Simulation summary

formula	case	functional	new Si-Ge bond length in the product [Å]	new H-Ge bond length in the product [Å]
otherwise hydrogen-covered silicon (001)-(2×1) surface	reaction SiH3Cl(g) → SiH2Cl* + H* (dissociative adsorption) at the two atoms of one dimer (bare Ge and bare Ge), 2.36 nm² cell	r2SCAN+rVV10	2.37	1.54